CsRbSrH₄ (Cmcm)
functional: DFT (r2SCAN)
calculated electronic band gap: 3.35 eV

ordered Mg₀.₃₇₅Zn₀.₆₂₅S₀.₇₅Se₀.₂₅ (P3m1)
functional: M08-HX
calculated electronic band gap: 5.25 eV

Ta₄CoP (P4/mcc)
functional: DFT (PBEsol)
calculated electronic band gap: 0.00 eV

Mg₃Pt₃Zn₂ (Immm), ε_biax = +1.5% in the (001) plane
functional: TASK
calculated electronic band gap: 0.00 eV

Ge₇C₃ (Cm)
functional: DFT (PBEsol)
calculated electronic band gap: 0.00 eV

MgCd₂Te₃ (Cm), chemically ordered, Imm2
functional: hybrid DFT (HSE06)
calculated electronic band gap: 2.07 eV

ordered CuZn₀.₅Cd₀.₅GaS₃ (P1), ε_biax = +1.2% in the (001) plane
functional: hybrid DFT (HSE06)
calculated electronic band gap: 1.60 eV

SnSi₆CGe₆ (Cm)
functional: SCAN
calculated electronic band gap: 0.00 eV

Al2B6N5P3 (P3m1), +2% uniaxial strain along [1-100], other dimensions held
functional: r2SCAN0
calculated electronic band gap: 1.87 eV

Hf₂ZrSiC₄ (P3m1), ordered, space group P3m1, 10% unlike pairs
functional: hybrid DFT (HSE06)
calculated electronic band gap: 1.75 eV

monoclinic MnGeO₃, collinear AFM, moments changing sign from one (001) plane to the next
functional: DFT (r2SCAN)
calculated electronic band gap: 0.98 eV

Ca3Ag2Ga (P4/mmm), +2% biaxial strain in the (100) plane, other dimensions held
functional: hybrid DFT (HSE06)
calculated electronic band gap: 0.00 eV

Pd3Si (Pm-3m), on the lattice of Ni3Si
functional: DFT (r2SCAN)
calculated electronic band gap: 0.00 eV

Y₃InS₆ (Cmc2₁)
functional: DFT (PBEsol)
calculated electronic band gap: 1.87 eV

Ru₅Co₂ (C2/m), magnetic configuration: parallel
functional: hybrid DFT (HSE06)
calculated electronic band gap: 0.00 eV

CsVCl₃ (P6₃/mmc)
functional: hybrid DFT (HSE06)
remark: doubtful: the run may have ended in a false, metastable or unconverged electronic or spin state
calculated electronic band gap: 0.00 eV